First-principles data

[r2SCAN+rVV10] Ca2FeRuB2 (P-4m2): reflectivity at 450 nm = 32 %, reflectivity at 550 nm = 36 %, reflectivity at 633 nm = 48 %, reflectivity at 650 nm = 48 %
[r2SCAN meta-GGA] DyRu3B2 (P6/mmm): reflectivity at 450 nm = 44 %, reflectivity at 550 nm = 44 %, reflectivity at 633 nm = 60 %, reflectivity at 650 nm = 63 %